DFT results

bare Cu(111), surface Cu atom (bonded to 9 Cu, and to S of the adsorbate; 0.1 Å above the adsorbate-free surface's top heavy atom) beside intact adsorbed thiophene, coverage 1.14 per nm² by RPBE ΔSCF on r²SCAN+rVV10 geometries (remark: its lab check passed, but had no case like this) => BE(Cu 2p3/2) relative to the Fermi edge with single-line experimental calibration 932.84 eV, ΔEB(Cu 2p3/2) relative to the substrate line 0.03 eV